First-principles data

BaGeTeO6 in P312 by r²SCAN+rVV10 -> formation energy from the elements -2.02 eV/atom
ordered ZnSn0.5Ge0.5N2 in Pmn21, temperature: 300, mass of: Ge, mass: 28.1 by Boltzmann equation in the hybrid HSE06, with Ge's mass set to 28.1 -> ⟨κl⟩ (300 K, BTE, HSE06, one element assigned a different mass) 45.40 W m⁻¹ K⁻¹, largest eigenvalue of the κl tensor at room temperature (Peierls–Boltzmann equation, HSE06, mass of one species rescaled) 47.87 W m⁻¹ K⁻¹, smallest principal value of the HSE06 BTE lattice thermal conductivity tensor at room temperature with the mass of one element artificially altered 40.80 W m⁻¹ K⁻¹, phonon thermal conductivity anisotropy (highest/lowest direction) at room temperature from the Boltzmann equation in HSE06, with mass substitution on one element 1.17, average isotopically pure lattice thermal conductivity at room temperature (BTE, HSE06, atomic mass of one element changed) 49.22 W m⁻¹ K⁻¹, average phonon linewidth-to-frequency ratio at room temperature from the HSE06 Boltzmann transport equation with the mass of one element altered 0.64 %